Computed values

Q: What does r²SCAN give for dicalcium uranate in P21/c?
A: The density is 5.67 g cm⁻³, the E_hull (compound itself excluded from the hull) is 26 meV atom⁻¹ and the cohesive energy is 6.40 eV per atom.
As measured, it has a density of 5.55 g/cm³ (294.65 K).